{"formula": "orthorhombic Zr3SiO", "sg": "Cmcm", "xc": "MACE-MPA-0 (machine-learned potential)", "isotropic shear modulus μ (Hill approximation) [GPa]": 82.82, "Hill-averaged Young's modulus [GPa]": 210.4, "polycrystalline Poisson's ratio ν (Hill average)": 0.270, "polycrystalline longitudinal sound velocity [km s⁻¹]": 6.447, "polycrystalline transverse sound velocity [km s⁻¹]": 3.618, "Θ_D (elastic) [K]": 469.2}
{"formula": "Na3PTe4", "sg": "Pmn21", "xc": "PET-OMat-S (machine-learned potential)", "isotropic shear modulus μ (Hill approximation) [GPa]": 6.68, "Hill-averaged Young's modulus [GPa]": 17.67, "polycrystalline Poisson's ratio ν (Hill average)": 0.324, "polycrystalline longitudinal sound velocity [km s⁻¹]": 2.625, "polycrystalline transverse sound velocity [km s⁻¹]": 1.341, "Θ_D (elastic) [K]": 137.9}